| compound | symmetry | system | functional | remark | result | expt. |
|---|---|---|---|---|---|---|
| monoclinic Cs3RbCu2P2 | Pm | - | MS-PBEl | - | atomic volume 33.9 Å³ per atom | - |
| trigonal Sn3STe5 | P3m1 | - | LDA | - | electronic DOS in a window of about ±0.2 eV centered on the Fermi energy 0.531 states/eV per atom | - |
| Sc2InAlN4 | P4mm | - | mBJ | - | computed energy gap 1.10 eV | - |
| Cu3BiS4 | I-42m | on the lattice of Cu3SbS4 | PBEsol | - | electronic DOS in a window of about ±0.2 eV centered on the Fermi energy 0.572 states/eV per atom | - |
| CsLiPdF6 | P312 | - | SevenNet-0 (machine-learned potential) | - | C44 10.91 GPa; Voigt-Reuss-Hill Poisson ratio ν_VRH 0.320; vL (polycrystal) 3.181 km s⁻¹; S-wave velocity of the polycrystalline material 1.637 km s⁻¹; ΘD (elastic) 207.4 K | - |
| orthorhombic FrNa4Br5 | Immm | - | HSE06 | doubtful | reciprocal of the direction-averaged inverse hole effective mass 0.866 m_e | - |
| BaFeCoP2 | I-4m2 | - | HSE12s | - | computed energy gap 0.00 eV | - |
| zinc blende cadmium sulfide | F-43m | - | LDA | - | computed energy gap 0.79 eV | band gap = 2.42 eV (sphalerite, 298 K) |
| tetragonal TbMnCoSi2 | I-4m2 | - | PET-OMat-S (machine-learned potential) | - | atomic volume 15.3 Å³ per atom | - |
| monoclinic BeMg3SeS3 | Cm | - | PBEsol | - | average high-frequency dielectric constant 4.655; directionally averaged long-wavelength refractive index 2.158 | - |
| rhombohedral SnGe3S2Se2 | R3m | under an applied pressure of 1.5 GPa | PBEsol | - | lowest q = 0 optical phonon frequency ν_opt (minus sign if imaginary) 50.70 cm⁻¹ | - |
| orthorhombic MnFe2 | Cmcm | -1.2% isotropic strain within the (100) plane | r²SCAN | - | cell parameter a 2.467 angstrom; length of lattice vector b 12.55 angstrom; unit cell dimension c 3.824 angstrom; calculated density 9.346 g cm⁻³; mean NN distance 2.372 angstrom; distance from manganese to the closest atom in its first coordination shell 2.371 angstrom | - |